Calculated properties

formula, space group, system, functional, surface energy per unit area [J m⁻²]
LiOs4Ta3(110), "I41/amd, no. 141", -, r2SCAN, 3.07
ErScNi, Pm, "(001) surface, another cut, no spin", r2SCAN, 1.24